DFT results

| formula | space group | method | remark | result |
|---|---|---|---|---|
| RuAg3Sr2O6 | C2/m, No. 12 | r2SCAN | has imaginary modes | largest imaginary phonon frequency -29 cm⁻¹; phonon cutoff frequency 679 cm⁻¹ |
| Zn6Ba3Si4TeO20 | C2/m, No. 12 | r2SCAN | has imaginary modes | largest imaginary phonon frequency -19 cm⁻¹; phonon cutoff frequency 1060 cm⁻¹; highest zone-center longitudinal optical phonon frequency 1060 cm⁻¹ |
| tungsten(VI) oxide (WO3) | P6_3cm, No. 185 | r2SCAN | has imaginary modes | largest imaginary phonon frequency -35 cm⁻¹; phonon cutoff frequency 1056 cm⁻¹ |
| GaZr2P3O12 | R-3c, No. 167 | r2SCAN | has imaginary modes | largest imaginary phonon frequency -57 cm⁻¹; phonon cutoff frequency 1228 cm⁻¹; highest zone-center longitudinal optical phonon frequency 1228 cm⁻¹ |
| As2SeS2 | R-3m, No. 166 | r²SCAN+rVV10 | has imaginary modes | largest imaginary phonon frequency -99 cm⁻¹; phonon cutoff frequency 327 cm⁻¹ |
| cubic cesium tin bromide | Pm-3m, No. 221 | r²SCAN+rVV10 | has imaginary modes | largest imaginary phonon frequency -23 cm⁻¹; phonon cutoff frequency 175 cm⁻¹; highest zone-center longitudinal optical phonon frequency 162 cm⁻¹ |
| FeMnNiO4 | Imma, No. 74 | r²SCAN+U | has imaginary modes | largest imaginary phonon frequency -226 cm⁻¹ |
| NbV2O7 | Pa-3 | r²SCAN+U | has imaginary modes | largest imaginary phonon frequency -222 cm⁻¹ |
| cubic SrZrO3 | Pm-3m | r2SCAN | has imaginary modes | largest imaginary phonon frequency -178 cm⁻¹; phonon cutoff frequency 858 cm⁻¹; highest zone-center longitudinal optical phonon frequency 766 cm⁻¹ |
| SrHfVO5 | C2/c | r²SCAN+U | has imaginary modes | largest imaginary phonon frequency -11 cm⁻¹; phonon cutoff frequency 865 cm⁻¹ |
| TiNbO4 | P21/c | r²SCAN+U | has imaginary modes | largest imaginary phonon frequency -86 cm⁻¹ |
| Ba3GeO5 | R3m | r2SCAN | has imaginary modes | largest imaginary phonon frequency -47 cm⁻¹; phonon cutoff frequency 763 cm⁻¹ |